Zn3Pb2S3Te2 (#160) | DFT (LDA) (remark: doubtful: it includes the strain energy of another functional's geometry) | formation energy per atom -0.40 eV atom⁻¹